Computed values

gas-phase reaction SiMe3(NHSiMe3) + NH3 → SiMe3(NH2) + SiMe3(NH2) by transition-state theory on CCSD(T)//PBE0-D3(BJ) (remark: not checked against measurements; the barrier from the reactants' complex may be much higher) -> log10 of the pseudo-first-order rate constant in s⁻¹ at 100 Pa of co-reactant and 200 °C -16.9, log10 of the pseudo-first-order rate constant in s⁻¹ at 100 Pa of co-reactant and 300 °C -13.7, log10 of the pseudo-first-order rate constant in s⁻¹ at 100 Pa of co-reactant and 400 °C -11.3
gas-phase reaction Ga(OMe)3 + H2O → Ga(OH)(OMe)2 + MeOH by transition-state theory on ωB97M-V//PBE0-D3(BJ) (remark: not checked against measurements; the saddle lies below the separated products; the reactants first form a complex; the barrier from the reactants' complex may be much higher) -> log10 of the pseudo-first-order rate constant in s⁻¹ at 100 Pa of co-reactant and 200 °C 6.0, log10 of the pseudo-first-order rate constant in s⁻¹ at 100 Pa of co-reactant and 300 °C 5.3, log10 of the pseudo-first-order rate constant in s⁻¹ at 100 Pa of co-reactant and 400 °C 4.9
gas-phase reaction TiCp2Me2 + H2O → TiCp2Me(OH) + CH4 by transition-state theory on r²SCAN-D4//PBE0-D3(BJ) (remark: not checked against measurements; the barrier from the reactants' complex may be much higher) -> log10 of the pseudo-first-order rate constant in s⁻¹ at 100 Pa of co-reactant and 200 °C -5.6, log10 of the pseudo-first-order rate constant in s⁻¹ at 100 Pa of co-reactant and 300 °C -4.3, log10 of the pseudo-first-order rate constant in s⁻¹ at 100 Pa of co-reactant and 400 °C -3.4
gas-phase reaction Mo(NtBu)2(StBu)2 + NH3 → Mo(NtBu)2(NH2)(StBu) + tBuSH by transition-state theory on ωB97M-V//PBE0-D3(BJ) (remark: not checked against measurements; the barrier from the reactants' complex may be much higher) -> log10 of the pseudo-first-order rate constant in s⁻¹ at 100 Pa of co-reactant and 200 °C -7.5, log10 of the pseudo-first-order rate constant in s⁻¹ at 100 Pa of co-reactant and 300 °C -5.8, log10 of the pseudo-first-order rate constant in s⁻¹ at 100 Pa of co-reactant and 400 °C -4.5
gas-phase reaction Pd(hfac)2 + HF → PdF(hfac) + Hhfac, hfac: hexafluoroacetylacetonato by transition-state theory on r²SCAN-D4//PBE0-D3(BJ) (remark: not checked against measurements; the saddle lies below the separated products; the barrier from the reactants' complex may be much higher) -> log10 of the pseudo-first-order rate constant in s⁻¹ at 100 Pa of co-reactant and 200 °C -9.1, log10 of the pseudo-first-order rate constant in s⁻¹ at 100 Pa of co-reactant and 300 °C -5.6, log10 of the pseudo-first-order rate constant in s⁻¹ at 100 Pa of co-reactant and 400 °C -3.2
the gas-phase reaction Si(OMe)4 + H2S → Si(OMe)3(SH) + MeOH by transition-state theory on PBE0-D3(BJ) (remark: not checked against measurements; the barrier from the reactants' complex may be much higher) -> log10 of the pseudo-first-order rate constant in s⁻¹ at 100 Pa of co-reactant and 200 °C -10.9, log10 of the pseudo-first-order rate constant in s⁻¹ at 100 Pa of co-reactant and 300 °C -8.6, log10 of the pseudo-first-order rate constant in s⁻¹ at 100 Pa of co-reactant and 400 °C -7.0
gas-phase reaction AlMeCl2 + HF → AlFCl2 + CH4 by transition-state theory on PBE0-D3(BJ) (remark: not checked against measurements; the reactants first form a complex; the barrier from the reactants' complex may be much higher) -> log10 of the pseudo-first-order rate constant in s⁻¹ at 100 Pa of co-reactant and 200 °C 5.0, log10 of the pseudo-first-order rate constant in s⁻¹ at 100 Pa of co-reactant and 300 °C 4.6, log10 of the pseudo-first-order rate constant in s⁻¹ at 100 Pa of co-reactant and 400 °C 4.4
the gas-phase reaction Ru(allyl)2(cod) + H2 → Ru(allyl)H(cod) + propene, cod: 1,5-cyclooctadiene by transition-state theory on r²SCAN-D4//PBE0-D3(BJ) (remark: not checked against measurements; oxidative addition wasn't searched) -> log10 of the pseudo-first-order rate constant in s⁻¹ at 100 Pa of co-reactant and 200 °C -7.1, log10 of the pseudo-first-order rate constant in s⁻¹ at 100 Pa of co-reactant and 300 °C -5.1, log10 of the pseudo-first-order rate constant in s⁻¹ at 100 Pa of co-reactant and 400 °C -3.6
gas-phase reaction SiHMe(OEt)2 + H2O → SiH(OH)(OEt)2 + CH4 by transition-state theory on ωB97M(2)//PBE0-D3(BJ) (remark: not checked against measurements; the barrier from the reactants' complex may be much higher) -> log10 of the pseudo-first-order rate constant in s⁻¹ at 100 Pa of co-reactant and 200 °C -17.9, log10 of the pseudo-first-order rate constant in s⁻¹ at 100 Pa of co-reactant and 300 °C -14.6, log10 of the pseudo-first-order rate constant in s⁻¹ at 100 Pa of co-reactant and 400 °C -12.2
gas-phase reaction SiH3(NSi2H6) + H2O → SiH3(OH) + disilazane, NSi2H6: disilylamido by transition-state theory on r²SCAN-D4//PBE0-D3(BJ) (remark: not checked against measurements; the barrier from the reactants' complex may be much higher) -> log10 of the pseudo-first-order rate constant in s⁻¹ at 100 Pa of co-reactant and 200 °C -8.1, log10 of the pseudo-first-order rate constant in s⁻¹ at 100 Pa of co-reactant and 300 °C -6.2, log10 of the pseudo-first-order rate constant in s⁻¹ at 100 Pa of co-reactant and 400 °C -4.9
gas-phase reaction In(OMe)3 + H2O → In(OH)(OMe)2 + MeOH by transition-state theory on ωB97M(2)//PBE0-D3(BJ) (remark: not checked against measurements; the saddle lies below the separated products; the reactants first form a complex; the barrier from the reactants' complex may be much higher) -> log10 of the pseudo-first-order rate constant in s⁻¹ at 100 Pa of co-reactant and 400 °C 6.4
gas-phase reaction Se(OiPr)2 + NH3 → Se(NH2)(OiPr) + iPrOH by transition-state theory on PBE0-D3(BJ)//ωB97M-V (remark: not checked against measurements; the barrier from the reactants' complex may be much higher) -> log10 of the pseudo-first-order rate constant in s⁻¹ at 100 Pa of co-reactant and 200 °C -11.9, log10 of the pseudo-first-order rate constant in s⁻¹ at 100 Pa of co-reactant and 300 °C -9.4, log10 of the pseudo-first-order rate constant in s⁻¹ at 100 Pa of co-reactant and 400 °C -7.7
gas-phase reaction Si(nPr)(OMe)3 + HF → SiF(OMe)3 + C3H8 by transition-state theory on PBE0-D3(BJ) (remark: not checked against measurements; the barrier from the reactants' complex may be much higher) -> log10 of the pseudo-first-order rate constant in s⁻¹ at 100 Pa of co-reactant and 200 °C -12.2, log10 of the pseudo-first-order rate constant in s⁻¹ at 100 Pa of co-reactant and 300 °C -9.7, log10 of the pseudo-first-order rate constant in s⁻¹ at 100 Pa of co-reactant and 400 °C -7.9
gas-phase reaction Sn(NEtMe)4 + HF → SnF(NEtMe)3 + HNEtMe by transition-state theory on ωB97M(2)//PBE0-D3(BJ) (remark: not checked against measurements; the reactants first form a complex; the barrier from the reactants' complex may be much higher) -> log10 of the pseudo-first-order rate constant in s⁻¹ at 100 Pa of co-reactant and 300 °C 6.2, log10 of the pseudo-first-order rate constant in s⁻¹ at 100 Pa of co-reactant and 400 °C 5.6
gas-phase reaction Mo(EtCp)2H2 + H2 → Mo(EtCp)H3 + EtCpH by transition-state theory on ωB97M(2)//PBE0-D3(BJ) (remark: not checked against measurements; the saddle lies below the separated products; far from the other functionals; a ground state's spin is unsure; the products need a change of spin; oxidative addition wasn't searched) -> log10 of the pseudo-first-order rate constant in s⁻¹ at 100 Pa of co-reactant and 200 °C -28.6, log10 of the pseudo-first-order rate constant in s⁻¹ at 100 Pa of co-reactant and 300 °C -22.8, log10 of the pseudo-first-order rate constant in s⁻¹ at 100 Pa of co-reactant and 400 °C -18.8
gas-phase reaction Hf(NEt2)4 + H2S → Hf(NEt2)3(SH) + HNEt2 by transition-state theory on PBE0-D3(BJ) (remark: not checked against measurements; the barrier from the reactants' complex may be much higher) -> log10 of the pseudo-first-order rate constant in s⁻¹ at 100 Pa of co-reactant and 200 °C 1.6, log10 of the pseudo-first-order rate constant in s⁻¹ at 100 Pa of co-reactant and 300 °C 1.6, log10 of the pseudo-first-order rate constant in s⁻¹ at 100 Pa of co-reactant and 400 °C 1.6
the gas-phase reaction Sn(NEt2)4 + NH3 → Sn(NH2)(NEt2)3 + HNEt2 by transition-state theory on r²SCAN-D4//PBE0-D3(BJ) (remark: not checked against measurements; the barrier from the reactants' complex may be much higher) -> log10 of the pseudo-first-order rate constant in s⁻¹ at 100 Pa of co-reactant and 200 °C -1.1, log10 of the pseudo-first-order rate constant in s⁻¹ at 100 Pa of co-reactant and 300 °C -0.6, log10 of the pseudo-first-order rate constant in s⁻¹ at 100 Pa of co-reactant and 400 °C -0.2
the gas-phase reaction Co(acac)2 + H2 → CoH(acac) + Hacac, acac: acetylacetonato by transition-state theory on ωB97M(2)//PBE0-D3(BJ) (remark: not checked against measurements; the saddle lies below the separated products; oxidative addition wasn't searched) -> log10 of the pseudo-first-order rate constant in s⁻¹ at 100 Pa of co-reactant and 200 °C -9.6, log10 of the pseudo-first-order rate constant in s⁻¹ at 100 Pa of co-reactant and 300 °C -7.1, log10 of the pseudo-first-order rate constant in s⁻¹ at 100 Pa of co-reactant and 400 °C -5.3
gas-phase reaction Rh(thd)(CO)2 + H2 → RhH(CO)2 + Hthd, thd: 2,2,6,6-tetramethyl-3,5-heptanedionato by transition-state theory on PBE0-D3(BJ)//ωB97M-V (remark: not checked against measurements; the saddle lies below the separated products; oxidative addition wasn't searched) -> log10 of the pseudo-first-order rate constant in s⁻¹ at 100 Pa of co-reactant and 200 °C -7.6, log10 of the pseudo-first-order rate constant in s⁻¹ at 100 Pa of co-reactant and 300 °C -5.5, log10 of the pseudo-first-order rate constant in s⁻¹ at 100 Pa of co-reactant and 400 °C -4.0
gas-phase reaction SiMe3Cl + HF → SiMe2FCl + CH4 by transition-state theory on PBE0-D3(BJ) (remark: not checked against measurements; the barrier from the reactants' complex may be much higher) -> log10 of the pseudo-first-order rate constant in s⁻¹ at 100 Pa of co-reactant and 200 °C -11.6, log10 of the pseudo-first-order rate constant in s⁻¹ at 100 Pa of co-reactant and 300 °C -9.1, log10 of the pseudo-first-order rate constant in s⁻¹ at 100 Pa of co-reactant and 400 °C -7.4
gas-phase reaction Rh(hfac)(chd) + H2 → RhH(chd) + Hhfac, chd: 1,3-cyclohexadiene, hfac: hexafluoroacetylacetonato by transition-state theory on r²SCAN-D4//PBE0-D3(BJ) (remark: not checked against measurements; the saddle lies below the separated products; oxidative addition wasn't searched) -> log10 of the pseudo-first-order rate constant in s⁻¹ at 100 Pa of co-reactant and 200 °C -12.2, log10 of the pseudo-first-order rate constant in s⁻¹ at 100 Pa of co-reactant and 300 °C -8.1, log10 of the pseudo-first-order rate constant in s⁻¹ at 100 Pa of co-reactant and 400 °C -5.3
the gas-phase reaction IrH(PF3)4 + NH3 → Ir(NH2)(PF3)4 + H2 by transition-state theory on CCSD(T)//PBE0-D3(BJ) (remark: not checked against measurements; a lower saddle may have been missed; the barrier from the reactants' complex may be much higher) -> log10 of the pseudo-first-order rate constant in s⁻¹ at 100 Pa of co-reactant and 200 °C -31.3, log10 of the pseudo-first-order rate constant in s⁻¹ at 100 Pa of co-reactant and 300 °C -25.0, log10 of the pseudo-first-order rate constant in s⁻¹ at 100 Pa of co-reactant and 400 °C -20.7
gas-phase reaction Sb(NMe2)3 + H2O → Sb(NMe2)2(OH) + HNMe2 by transition-state theory on CCSD(T)//PBE0-D3(BJ) (remark: not checked against measurements; the barrier from the reactants' complex may be much higher) -> log10 of the pseudo-first-order rate constant in s⁻¹ at 100 Pa of co-reactant and 200 °C -0.6, log10 of the pseudo-first-order rate constant in s⁻¹ at 100 Pa of co-reactant and 300 °C -0.1, log10 of the pseudo-first-order rate constant in s⁻¹ at 100 Pa of co-reactant and 400 °C 0.3
gas-phase reaction SiH3(NsBu2) + H2O → SiH3(OH) + HNsBu2 by transition-state theory on r²SCAN-D4//PBE0-D3(BJ) (remark: not checked against measurements; the barrier from the reactants' complex may be much higher) -> log10 of the pseudo-first-order rate constant in s⁻¹ at 100 Pa of co-reactant and 200 °C -5.3, log10 of the pseudo-first-order rate constant in s⁻¹ at 100 Pa of co-reactant and 300 °C -4.1, log10 of the pseudo-first-order rate constant in s⁻¹ at 100 Pa of co-reactant and 400 °C -3.3
the gas-phase reaction Sn(iPr)(NMe2)3 + H2O → Sn(iPr)(NMe2)2(OH) + HNMe2 by transition-state theory on CCSD(T)//PBE0-D3(BJ) (remark: not checked against measurements; the reactants first form a complex; the barrier from the reactants' complex may be much higher) -> log10 of the pseudo-first-order rate constant in s⁻¹ at 100 Pa of co-reactant and 200 °C 1.4, log10 of the pseudo-first-order rate constant in s⁻¹ at 100 Pa of co-reactant and 300 °C 1.6, log10 of the pseudo-first-order rate constant in s⁻¹ at 100 Pa of co-reactant and 400 °C 1.7
gas-phase reaction TaF5 + SiH4 → TaHF4 + SiH3F by transition-state theory on r²SCAN-D4//PBE0-D3(BJ) (remark: not checked against measurements) -> log10 of the pseudo-first-order rate constant in s⁻¹ at 100 Pa of co-reactant and 200 °C -4.8, log10 of the pseudo-first-order rate constant in s⁻¹ at 100 Pa of co-reactant and 300 °C -3.4, log10 of the pseudo-first-order rate constant in s⁻¹ at 100 Pa of co-reactant and 400 °C -2.4
gas-phase reaction La(dmap)3 + H2O → La(OH)(dmap)2 + Hdmap, dmap: 1-dimethylamino-2-propoxo by transition-state theory on r²SCAN-D4//PBE0-D3(BJ) (remark: not checked against measurements; the saddle lies below the separated products; the reactants first form a complex; the barrier from the reactants' complex may be much higher) -> log10 of the pseudo-first-order rate constant in s⁻¹ at 100 Pa of co-reactant and 200 °C 4.8, log10 of the pseudo-first-order rate constant in s⁻¹ at 100 Pa of co-reactant and 300 °C 5.7, log10 of the pseudo-first-order rate constant in s⁻¹ at 100 Pa of co-reactant and 400 °C 6.3
the gas-phase reaction Sr(C5Me5)2 + H2O → Sr(C5Me5)(OH) + C5Me5H by transition-state theory on ωB97M(2)//PBE0-D3(BJ) (remark: not checked against measurements; the saddle lies below the separated products; the reactants first form a complex; the barrier from the reactants' complex may be much higher) -> log10 of the pseudo-first-order rate constant in s⁻¹ at 100 Pa of co-reactant and 200 °C 2.8, log10 of the pseudo-first-order rate constant in s⁻¹ at 100 Pa of co-reactant and 300 °C 2.7, log10 of the pseudo-first-order rate constant in s⁻¹ at 100 Pa of co-reactant and 400 °C 2.7
gas-phase reaction AlMe2Cl + HF → AlMe2F + HCl by transition-state theory on r²SCAN-D4//PBE0-D3(BJ) (remark: not checked against measurements; the saddle lies below the separated products; the reactants first form a complex; the barrier from the reactants' complex may be much higher) -> log10 of the pseudo-first-order rate constant in s⁻¹ at 100 Pa of co-reactant and 400 °C 6.5
gas-phase reaction MoOF3 + H2 → Mo(O)HF2 + HF by transition-state theory on CCSD(T)//PBE0-D3(BJ) (remark: not checked against measurements) -> log10 of the pseudo-first-order rate constant in s⁻¹ at 100 Pa of co-reactant and 200 °C -6.8, log10 of the pseudo-first-order rate constant in s⁻¹ at 100 Pa of co-reactant and 300 °C -5.0, log10 of the pseudo-first-order rate constant in s⁻¹ at 100 Pa of co-reactant and 400 °C -3.7
gas-phase reaction Zr(MeCp)2Me(OMe) + HF → Zr(MeCp)2F(OMe) + CH4 by transition-state theory on CCSD(T)//PBE0-D3(BJ) (remark: not checked against measurements; the reactants first form a complex; the barrier from the reactants' complex may be much higher) -> log10 of the pseudo-first-order rate constant in s⁻¹ at 100 Pa of co-reactant and 200 °C 1.1, log10 of the pseudo-first-order rate constant in s⁻¹ at 100 Pa of co-reactant and 300 °C 1.3, log10 of the pseudo-first-order rate constant in s⁻¹ at 100 Pa of co-reactant and 400 °C 1.5
gas-phase reaction Nb(NtBu)(NEt2)3 + NH3 → Nb(NtBu)(NH2)(NEt2)2 + HNEt2 by transition-state theory on PBE0-D3(BJ) (remark: not checked against measurements; the barrier from the reactants' complex may be much higher) -> log10 of the pseudo-first-order rate constant in s⁻¹ at 100 Pa of co-reactant and 200 °C -2.2, log10 of the pseudo-first-order rate constant in s⁻¹ at 100 Pa of co-reactant and 300 °C -1.6, log10 of the pseudo-first-order rate constant in s⁻¹ at 100 Pa of co-reactant and 400 °C -1.0